DFT results

When cubic RbPaSe3 (Pm-3m, no. 221) is calculated with r2SCAN+rVV10, the net spin moment is 0.00 Bohr magnetons per atom. Measurements on LiGaS2 (Pna21) find a band gap of 4.15 eV. We ran r2SCANh on orthorhombic LiGaS2 and found that its theoretical band gap is 4.32 eV.